compound  space group  case  method  remark  result
Bi2Si3O9  P63/m  Sn on Bi's site  r²SCAN with HSE06 band edges  -  unpaired electrons (charge +1) 0.00; unpaired electrons (charge 0) 1; unpaired electrons (charge -1) 0.00
Sr₄SbAsO  I4mm, No. 107  Sb vacancy  r²SCAN+rVV10 with HSE06 band edges  -  unpaired electrons (charge +2) 1; unpaired electrons (charge +1) 0.00
Ag₂In₂SeS₃  C2, No. 5  S-site N, site 2b at 0 0.25 0.5  r²SCAN+rVV10 with HSE06 band edges  -  unpaired electrons (charge 0) 1; unpaired electrons (charge -1) 0.00
CuNbO₃  C2/m, No. 12  Cu antisite on the Nb site, site 4h at 0 0.2 0.5  r²SCAN with HSE06 band edges  further charges may be stable  unpaired electrons (charge -2) 0.00; unpaired electrons (charge -3) 1
BiSiTe₃  R3̄, No. 148  Bi vacancy  r²SCAN+rVV10 with HSE06 band edges  further charges may be stable; From another starting structure this defect rearranged the whole cell, so a lower form exists, its energies are upper limits, and its levels may be wrong  unpaired electrons (charge -2) 1; unpaired electrons (charge -3) 0.00
SrSc₂O₄ (strontium scandate)  Pnma, No. 62  native Sr interstitial  r²SCAN with HSE06 band edges  further charges may be stable  unpaired electrons (charge +2) 0.00; unpaired electrons (charge +1) 1; unpaired electrons (charge 0) 0.00
Sr₂CoTaO₆  Fm3̄m, No. 225  O vacancy  r²SCAN with HSE06 band edges  further charges may be stable  unpaired electrons (charge +2) 0.00; unpaired electrons (charge +1) 1; unpaired electrons (charge 0) 0.00
YIn3S6  P21/m  Fe on In's site, site 2e at 0.98 0.25 0.7  r²SCAN with HSE06 band edges  further charges may be stable  unpaired electrons (charge 0) 5
Sr₂ZnBiP  P2₁/m, No. 11  Zn-site Fe  r²SCAN+rVV10 with HSE06 band edges  -  unpaired electrons (charge 0) 4; unpaired electrons (charge -1) 3
AgBiSCl₂  Cmcm, No. 63  S vacancy  r²SCAN with HSE06 band edges  further charges may be stable  unpaired electrons (charge +2) 0.00; unpaired electrons (charge +1) 1
Rb₃GePSe₇  P1̄, No. 2  Se-site Br, site 2i at 0.47 0.48 0.7  r²SCAN+rVV10 with HSE06 band edges  -  unpaired electrons (charge +1) 0.00; unpaired electrons (charge 0) 1; unpaired electrons (charge -1) 0.00
cubic perovskite cesium calcium fluoride  Pm3̄m, No. 221  Ca-site Y  r²SCAN with HSE06 band edges  further charges may be stable  unpaired electrons (charge +1) 0.00; unpaired electrons (charge 0) 1
double perovskite Ca₂ScSbO₆  -  Sb-site Si  r²SCAN with HSE06 band edges  further charges may be stable  unpaired electrons (charge 0) 1; unpaired electrons (charge -1) 0.00
Y3Ga5O12  Ia-3d  Mg on Ga's site, site 16a at 0 0 0  r²SCAN with HSE06 band edges  further charges may be stable  unpaired electrons (charge 0) 1; unpaired electrons (charge -1) 0.00
In₂Te₃ (diindium tritelluride)  I4₁md, No. 109  In-site Zn  r²SCAN+rVV10 with HSE06 band edges  further charges may be stable  unpaired electrons (charge 0) 1; unpaired electrons (charge -1) 0.00
wollastonite (calcium metasilicate)  P1̄, No. 2  native Ca interstitial  r²SCAN with HSE06 band edges  further charges may be stable  unpaired electrons (charge +2) 0.00; unpaired electrons (charge +1) 1; unpaired electrons (charge 0) 0.00
Ca₂Ta₂O₇ (calcium pyrotantalate)  C2/m, No. 12  Ta-site Ni  r²SCAN with HSE06 band edges  further charges may be stable  unpaired electrons (charge +1) 2; unpaired electrons (charge -2) 3; unpaired electrons (charge -3) 2
Li₄InAsO₆  C2, No. 5  As-site Si  r²SCAN with HSE06 band edges  further charges may be stable  unpaired electrons (charge 0) 1; unpaired electrons (charge -1) 0.00
4M-yttrium fluoroselenide  -  Y-site Mg, site 2e at 0.54 0.25 0.37  r²SCAN with HSE06 band edges  further charges may be stable  unpaired electrons (charge 0) 1; unpaired electrons (charge -1) 0.00
grossular garnet Ca₃Al₂Si₃O₁₂  -  Si antisite on the Al site  r²SCAN with HSE06 band edges  -  unpaired electrons (charge +1) 0.00; unpaired electrons (charge 0) 1; unpaired electrons (charge -1) 0.00
2H-tungsten diselenide  P6₃/mmc, No. 194  W-site In  r²SCAN+rVV10 with HSE06 band edges  further charges may be stable  unpaired electrons (charge 0) 1
Mg₂TaN₃  C2/m, No. 12  Mg-site Cr, site 2d at 0 0.5 0.5  r²SCAN with HSE06 band edges  further charges may be stable  unpaired electrons (charge +4) 0.00; unpaired electrons (charge +3) 1; unpaired electrons (charge +2) 2; unpaired electrons (charge +1) 3
Bi₂Si₂O₇  C2/m, No. 12  Si vacancy  r²SCAN with HSE06 band edges  -  unpaired electrons (charge +3) 1; unpaired electrons (charge +2) 0.00; unpaired electrons (charge +1) 1; unpaired electrons (charge -1) 1; unpaired electrons (charge -2) 0.00; unpaired electrons (charge -4) 0.00
Ba₃(BO₃)As  P6₃/mmc, No. 194  B-site Si  r²SCAN with HSE06 band edges  -  unpaired electrons (charge +1) 0.00; unpaired electrons (charge 0) 1; unpaired electrons (charge -1) 0.00